Simulation summary

According to MACE-MPA-0 (machine-learned potential), TiIrPtNi in Pmmm (remark: without LO-TO splitting) has a highest phonon wavenumber at q = 0 (without LO–TO splitting) of 229 cm^-1.